The reaction [C2H3O2]* + WF6 → F* + [C2H3O2]WF5 at a full inhibitor layer of acetic acid (bound by AcOH + OH* → C2H3O2* + H2O; 3.4 per nm²), less one molecule per cell, on non-crystalline SiO2 with 4.1 surface OH groups per square nanometer (A = 1.45 nm² per cell) was studied in HSE06-D3(BJ)//r²SCAN+rVV10 (remark: not checked against measurements; an unconfirmed saddle; one patch of a glass that a learned potential made; the slab has a lower form), where its apparent activation energy relative to the separated reactants equals 0.47 eV and its Ea from the adsorbed state equals 0.89 eV.

The reaction N-H* + HfCl4 → N-HfCl3* + HCl at a full inhibitor layer of benzotriazole (bound by benzotriazole + NH2* → C6H4N3* + NH3; 3.4 per nm²), less one molecule per cell, on amorphous Si3N4 with 4.3 NH2 and 4.3 NH per nm² (1.16 nm² cell) was studied in rev-vdW-DF2//r²SCAN+rVV10 (remark: not checked against measurements; from a constrained structure, not a true saddle; its edge-sharing tetrahedra may be unusually reactive; one patch of a glass that a learned potential made; the slab has a lower form), where its apparent activation energy relative to the separated reactants equals 0.11 eV, its Ea from the adsorbed state equals 1.19 eV and its inhibitor-induced shift in transition-state energy (inhibited minus uninhibited surface, each at its best site) equals 1.18 eV.